ordered Na0.5Li1.5Se [P-4m2], in the unit cell of NaLi3S2
functional: DD-r2SCANH
calculated smallest direct gap: 4.762 eV

NaLaAuSb [F-43m], in the unit cell of NaLaAuBi
functional: HSEsol
calculated smallest direct gap: 0.662 eV

Ga2BP3 [P3m1], (0001) biaxial strain, ε = -2.25%
functional: DFT-PBEsol
calculated smallest direct gap: 1.044 eV

c-trizirconium tetranitride [I-43d], (110) biaxial strain, ε = +0.5%
functional: hybrid DFT (HSE06)
calculated smallest direct gap: 1.537 eV
energy relative to the unstrained cell: 0.706 meV/atom
mean in-plane stress, positive in tension: 1.998 GPa
observed: unstrained Zr3N4 (cubic (c-Zr3N4), I-43d): band gap = 1.6 eV